Simulation summary

Calculations on the reaction [C4H9S]* + HfI4 → I* + [C4H9S]HfI3 at a full inhibitor layer of butanethiol (bound by BuSH + OH* → C4H9S* + H2O; 3.3 per nm²), less one molecule per cell, on a-HfO2 with an OH site density of 6.7 sites/nm² (1.19 nm² of surface per supercell) with rev-vdW-DF2//r²SCAN+rVV10 (remark: not checked against measurements; from a constrained structure, not a true saddle; one patch of a glass that a learned potential made) yield a transition-state energy relative to the separated reactants of -1.17 eV and an ETS − EIS, with the adsorbed state as initial state (IS) of 0.15 eV.
With HSE06-D3(BJ)//r²SCAN+rVV10, we obtain for the reaction Ru(PhEt)(Et-chd) → Ru(PhEt)* + Et-chd (Ru(PhEt)(Et-chd) = (1-ethyl-1,4-cyclohexadiene)(ethylbenzene)ruthenium) on a-TiO2 with an OH site density of 4.1 sites/nm² (1.46 nm² of surface per supercell) (remark: r2SCAN+rVV10 missed its lab check on barriers; a higher saddle may lie on the way; a lower path may exist; its electronic state is in doubt; may be too low, as electrons probably enter the slab's coarsely sampled conduction band; one patch of a glass that a learned potential made) a transition-state energy relative to the separated reactants of -0.12 eV.
Calculations on the reaction N-H* + HfCpCl3 → N-Hf(C5H5)Cl2* + HCl (HfCpCl3 = trichloro(cyclopentadienyl)hafnium) at a full inhibitor layer of acetic acid (bound by AcOH + NH2* → C2H3O2* + NH3; 4.3 per nm²) on amorphous Si3N4 with 4.3 NH2 and 4.3 NH per 100 Å² of surface (1.16 nm² of surface per supercell) with ωB97M-V//r²SCAN+rVV10 (remark: not checked against measurements; its edge-sharing tetrahedra may be unusually reactive; one patch of a glass that a learned potential made; the slab has a lower form) yield a transition-state energy relative to the separated reactants of 0.63 eV, an ETS − EIS, with the adsorbed state as initial state (IS) of 1.90 eV, a change in transition-state energy on inhibition, inhibited minus uninhibited, most favourable site on each surface of 1.35 eV and a ΔEr for non-interacting reactants going to non-interacting products of 0.19 eV.
With ωB97M-V//r²SCAN+rVV10, we obtain for the reaction [C4H10O3P]* + Ru(tmm)(CO)3 → [C4H10O3P]Ru(tmm)(CO)2* + CO (Ru(tmm)(CO)3 = tricarbonyl(trimethylenemethane)ruthenium) at a full inhibitor layer of butylphosphonic acid (bound by BuPO3H2 + OH* → PC4H10O3* + H2O; 5.4 per nm²) on amorphous Al2O3 with 7.2 OH per nm² (1.11 nm² cell) (remark: not checked against measurements; from a constrained structure, not a true saddle; one patch of a glass that a learned potential made; the reference layer relaxed to a lower form; the slab has a lower form) a transition-state energy relative to the separated reactants of 2.94 eV and an ETS − EIS, with the adsorbed state as initial state (IS) of 3.56 eV.
With PBE0-D3(BJ) on r²SCAN+rVV10 geometries, we obtain for the reaction Si-N + HBr → Si-Br + H-N of one molecule with one Si-N bond in a-SiCN:H (39 at.% H, Si36N22C28H54) (at one 1.77 Å bond picked for a low transition state, with the attacked Si bonded to 1 H, 1 N and 2 C, and the leaving N to 1 H and 2 Si at angles of 114° and 121° to the bond) (remark: barely checked against measurements; the glass is a bond-switching model; probably about 0.2 eV too low, to judge by coupled cluster on molecules; the highest of 2 saddles) an energy of the transition state with respect to the separated reactants (free molecule and glass) of -0.15 eV and an activation energy Ea from the lowest-energy pre-reaction state at the bond of 0.32 eV.
With ωB97M-V//r²SCAN+rVV10 with a CCSD(T) cluster correction, we obtain for the reaction SiH4 → SiH3* + H* (opening one of the surface's Si-O bonds) on dried a-SiO2 with strained, exposed Si sites and 1.4 free OH/nm² (1.45 nm² of surface per supercell) (remark: r2SCAN+rVV10 missed its lab check on barriers; one patch of a glass that a learned potential made; the slab has a lower form) a transition-state energy relative to the separated reactants of 0.16 eV.
Calculations on the reaction Mo(NtBu)2(NMe2)2 → Mo(NtBu)2(NMe2)* + NMe2* (Mo(NtBu)2(NMe2)2 = bis(tert-butylimido)bis(dimethylamido)molybdenum) at a full inhibitor layer of butanethiol (bound by BuSH → C4H9S* + ½ H2; 5.9 per nm²), less one molecule per cell, on clean (110) facet of Mo (1.54 nm² of surface per supercell) with optB88-vdW//r²SCAN+rVV10 (remark: not checked against measurements; a structure isn't fully relaxed; a surface atom is drawn up, over an unknown barrier; from a constrained structure, not a true saddle; its electronic state is in doubt) yield a transition-state energy relative to the separated reactants of 5.16 eV, an ETS − EIS, with the adsorbed state as initial state (IS) of 6.19 eV and a change in transition-state energy on inhibition, inhibited minus uninhibited, most favourable site on each surface of 9.18 eV.
Calculations on the reaction Ru(tmm)(CO)3 → Ru(tmm)(CO)2* + CO* (Ru(tmm)(CO)3 = tricarbonyl(trimethylenemethane)ruthenium) at a full inhibitor layer of pentanenitrile (bound by BuCN → C5H8N* + ½ H2; 2.5 per nm²), less one molecule per cell, on clean (0001) facet of Ru (1.57 nm² of surface per supercell) with r²SCAN+rVV10 (remark: not checked against measurements; a higher saddle may lie on the way; an unconfirmed saddle; the inhibitors move aside, over an unknown barrier) yield a transition-state energy relative to the separated reactants of -3.16 eV, an ETS − EIS, with the adsorbed state as initial state (IS) of 0.19 eV and a change in transition-state energy on inhibition, inhibited minus uninhibited, most favourable site on each surface of 0.78 eV.
With r²SCAN+rVV10, we obtain for the reaction HfCp(NMe2)3 → C11H22HfN3* + H* (by C-H scission; HfCp(NMe2)3 = (cyclopentadienyl)tris(dimethylamido)hafnium) at a full inhibitor layer of ethanol (bound by EtOH → C2H5O* + ½ H2; 6.7 per nm²) on clean (110) facet of W (1.48 nm² of surface per supercell) (remark: not checked against measurements; an unconfirmed saddle) a transition-state energy relative to the separated reactants of 1.74 eV, an ETS − EIS, with the adsorbed state as initial state (IS) of 2.51 eV and a change in transition-state energy on inhibition, inhibited minus uninhibited, most favourable site on each surface of 4.95 eV.
With r²SCAN on r²SCAN+rVV10 geometries, we obtain for the reaction Si-O + H2O → Si-OH + H-O of one molecule with one Si-O bond in organosilicate glass (SiCOH) with CH3/Si = 1 (Si22C22O33H66 model) (lowest located in a site search for this bond type) (remark: barely checked against measurements; the glass is a bond-switching model; probably about 0.2 eV too low, to judge by coupled cluster on molecules) an energy of the transition state with respect to the separated reactants (free molecule and glass) of 1.19 eV.
With r²SCAN+rVV10, we obtain for the reaction [C8H17S]* + HfCp(NMe2)3 → NMe2* + [C8H17S]Hf(C5H5)(NMe2)2 (HfCp(NMe2)3 = (cyclopentadienyl)tris(dimethylamido)hafnium) at a full inhibitor layer of 1-octanethiol (bound by OctSH → C8H17S* + ½ H2; 6.1 per nm²) on bare Cu(111) (1.48 nm² cell) (remark: not checked against measurements; a surface atom is drawn up, over an unknown barrier; an inhibitor lifts off the surface, over an unknown barrier; from a constrained structure, not a true saddle) a transition-state energy relative to the separated reactants of 4.65 eV and an ETS − EIS, with the adsorbed state as initial state (IS) of 5.13 eV.
Calculations on the reaction [C4H10O3P]H* + Ru(EtCp)2 → [C4H10O3P]Ru(EtCp)* + EtCpH (Ru(EtCp)2 = bis(ethylcyclopentadienyl)ruthenium) at a full inhibitor layer of butylphosphonic acid (bound by BuPO3H2 + OH* → PC4H10O3* + H2O; 4.5 per nm²) on hydroxylated monoclinic ZrO2(-111) with 4.5 bridging OH nm⁻² (1.33 nm² of surface per supercell) with optB88-vdW//r²SCAN+rVV10 (remark: not checked against measurements; the reference layer relaxed to a lower form) yield a transition-state energy relative to the separated reactants of 2.03 eV, an ETS − EIS, with the adsorbed state as initial state (IS) of 3.12 eV, a reaction energy before product desorption, relative to the separated reactants of 1.06 eV and a ΔEr for non-interacting reactants going to non-interacting products of 2.33 eV.